DFT results

Within PBEsol on r2SCAN+rVV10 geometries, the 180° domain wall on (11-20) in wurtzite Al0.167Sc0.417Ga0.417N (the armchair inversion boundary, one random arrangement of 240 sites) (remark: not checked against measurements) is found to have a domain wall energy of 192 mJ/m² and a mean ΔEDW,mig (flat wall, single step) of 132 mJ/m². the 180° domain wall on the (11-20) plane in wurtzite Al0.792B0.208N (armchair IDB, one random alloy configuration, 240 sites) was studied in HSE06 on r2SCAN+rVV10 geometries (remark: not checked against measurements; a lower form on the path isn't counted), where its domain wall energy equals 340 mJ/m². Within HSE06 on r2SCAN+rVV10 geometries, the 180° domain wall on the (31-40) plane in wurtzite ZnO (IDB*, kink density 1 per 3.5 cells, wall displacement via kink migration, εxx = εyy = +3% with z along the polar axis) (remark: not checked against measurements) is found to have a domain wall energy of 133.1 mJ/m² and a Peierls barrier of the domain wall per unit area of 41.9 mJ/m². Within HSE06 on r2SCAN+rVV10 geometries, the 180° domain wall on the (11-20) plane in wurtzite CdS (armchair IDB, -3% biaxial strain in the c-plane) (remark: not checked against measurements) is found to have a domain wall energy of 133.6 mJ/m² and a Peierls barrier of the domain wall per unit area of 125.4 mJ/m². the 180° (100) wall between ferroelectric domains of Pca21 orthorhombic Hf0.5Zr0.5O2 (with the tetragonal pattern kept and the polar layers in register, cations ordered in planes that alternate along c) was studied in HSE06 on r2SCAN+rVV10 geometries (remark: not checked against measurements; the cell's two walls differ), where its domain wall energy equals 197.1 mJ/m² and its energy barrier for rigid translation of the entire wall by one step, O crossing the cation plane equals 924.3 mJ/m². the 180° domain wall on the (21-30) plane in wurtzite Zn0.750Mg0.250O (stepped IDB* (a kink each 2½ cells), propagating through movement of those kinks, one randomly drawn configuration (216 sites)) was studied in LDA on r2SCAN+rVV10 geometries (remark: not checked against measurements), where its domain wall energy equals 202 mJ/m². Within PBEsol on r2SCAN+rVV10 geometries, the 180° domain wall on (21-30) in wurtzite Zn0.833Mg0.167O (an IDB* with a kink every 2½ cells, whose step moves those kinks, one random arrangement of 216 sites) (remark: not checked against measurements) is found to have a domain wall energy of 179 mJ/m². the 180° domain wall on the (11-20) plane in wurtzite BN (armchair IDB, -2% biaxial strain in the c-plane) was studied in DFT-r2SCAN (remark: not checked against measurements), where its domain wall energy equals 1009.9 mJ/m², its Peierls barrier of the domain wall per unit area equals 999.1 mJ/m² and its domain-to-domain polarization change, ΔP equals 439.2 μC/cm². the 180° domain wall on the (21-30) plane in wurtzite BeO (IDB*, kink density 1 per 2.5 cells, wall displacement via kink migration, εxx = εyy = -2% with z along the polar axis) was studied in r2SCAN+rVV10 (remark: not checked against measurements), where its domain wall energy equals 282.2 mJ/m², its Peierls barrier of the domain wall per unit area equals 221.4 mJ/m², its lattice depinning field of the domain wall moving as a whole, 0 K equals 36 MV/cm and its domain-to-domain polarization change, ΔP equals 261.2 μC/cm². the 180° domain wall on the (21-30) plane in wurtzite SiC (IDB*, kink density 1 per 2.5 cells, wall displacement via kink migration, εxx = εyy = -4% with z along the polar axis) was studied in DFT-r2SCAN (remark: not checked against measurements), where its domain wall energy equals 624.5 mJ/m², its Peierls barrier of the domain wall per unit area equals 479.5 mJ/m² and its domain-to-domain polarization change, ΔP equals 419.4 μC/cm². the 180° DW parallel to (11-20) in R3c LiTaO3 (Y-wall, c-plane biaxial strain +1%) was studied in HSE06 on r2SCAN+rVV10 geometries (remark: not checked against measurements), where its domain wall energy equals 71.2 mJ/m² and its Peierls barrier of the domain wall per unit area equals 15.7 mJ/m². the 180° domain wall on the (10-10) plane in wurtzite Al0.833Sc0.083B0.083N (zigzag-type IDB*, one random solid-solution snapshot, N = 216 sites) was studied in r2SCAN+rVV10 (remark: not checked against measurements; the walls aren't all flat), where its domain wall energy equals 251 mJ/m² and its mean ΔEDW,mig (flat wall, single step) equals 506 mJ/m². Within PBEsol on r2SCAN+rVV10 geometries, the (100)-oriented 180° domain wall in tetragonal PbTi0.750Zr0.250O3 (one randomly generated configuration with 180 sites) (remark: not checked against measurements) is found to have a domain wall energy of 154 mJ/m² and a mean ΔEDW,mig (flat wall, single step) of 62 mJ/m². the (100)-oriented 180° domain wall in tetragonal PbTi0.500Hf0.500O3 (one randomly generated configuration with 180 sites) was studied in r2SCAN on r2SCAN+rVV10 geometries (remark: not checked against measurements), where its domain wall energy equals 94 mJ/m² and its mean ΔEDW,mig (flat wall, single step) equals 16 mJ/m². the 180° domain wall on the (11-20) plane in wurtzite LiI (armchair IDB, +3% biaxial strain in the c-plane) was studied in DFT-r2SCAN (remark: not checked against measurements), where its domain wall energy equals 19 mJ/m², its Peierls barrier of the domain wall per unit area equals 21.5 mJ/m² and its domain-to-domain polarization change, ΔP equals 39.3 μC/cm². the 180° (100) wall between ferroelectric domains of Pca21 orthorhombic ZrO2 (with the tetragonal pattern reversed and the polar layers in register, at -3% biaxial strain across the polar axis) was studied in DFT-PBEsol (remark: not checked against measurements), where its domain wall energy equals 90 mJ/m², its energy barrier for rigid translation of the entire wall by one step, O crossing the cation plane equals 53.7 mJ/m² and its ΔP across the wall, with O crossing the cation plane equals 127.7 μC/cm². Within LDA on r2SCAN+rVV10 geometries, the 180° domain wall on the (10-10) plane in wurtzite GaN (IDB* in the zigzag configuration) (remark: not checked against measurements) is found to have a domain wall energy of 348.8 mJ/m² and a Peierls barrier of the domain wall per unit area of 566.7 mJ/m². Within HSE06 on r2SCAN+rVV10 geometries, the 180° domain wall on the (10-10) plane in wurtzite AlN (zigzag polarity-inversion boundary (IDB*), -4% strain along both axes perpendicular to the polar axis) (remark: not checked against measurements) is found to have a domain wall energy of 291.7 mJ/m² and a Peierls barrier of the domain wall per unit area of 811.2 mJ/m². Within DFT-PBEsol, the 180° domain wall on (31-40) in wurtzite CuBr (an IDB* with a kink every 3½ cells, whose step moves those kinks, at -3% biaxial strain across the polar axis) (remark: not checked against measurements; the cell's two walls may interact; a lower form on the path isn't counted) is found to have a domain wall energy of -64.6 mJ/m² and a Peierls barrier of the domain wall per unit area of 24.7 mJ/m². the (110)-oriented 180° domain wall in tetragonal PbTiO3 (with a and b clamped to SrTiO3) was studied in r2SCAN+rVV10 (remark: not checked against measurements), where its domain wall energy equals 163.5 mJ/m², its Peierls barrier of the domain wall per unit area equals 60.6 mJ/m², its lattice depinning field of the domain wall moving as a whole, 0 K equals 2.4 MV/cm, its domain-to-domain polarization change, ΔP equals 180.6 μC/cm², its normal expansion at the domain wall, δ⊥ equals 0 pm and its largest Bloch-like polar displacement in the wall equals 0.100 Å. Within HSE06 on r2SCAN+rVV10 geometries, the 180° domain wall on the (21-30) plane in wurtzite Al0.417Ga0.583N (stepped IDB* (a kink each 2½ cells), propagating through movement of those kinks, one randomly drawn configuration (216 sites)) (remark: not checked against measurements) is found to have a domain wall energy of 347 mJ/m². the 180° domain wall on the (21-30) plane in wurtzite Al0.583Sc0.417N (stepped IDB* (a kink each 2½ cells), propagating through movement of those kinks, one randomly drawn configuration (216 sites)) was studied in HSE06 on r2SCAN+rVV10 geometries (remark: not checked against measurements), where its domain wall energy equals 189 mJ/m². the 180° domain wall on (10-10) in wurtzite Al0.500Mg0.250Zr0.250N (the zigzag inversion boundary IDB*, one random arrangement of 216 sites) was studied in r2SCAN on r2SCAN+rVV10 geometries (remark: not checked against measurements), where its domain wall energy equals 144 mJ/m² and its mean ΔEDW,mig (flat wall, single step) equals 227 mJ/m². Within LDA on r2SCAN+rVV10 geometries, the 180° domain wall on (21-30) in wurtzite Al0.954B0.046N (an IDB* with a kink every 2½ cells, whose step moves those kinks, one random arrangement of 216 sites) (remark: not checked against measurements) is found to have a domain wall energy of 274 mJ/m².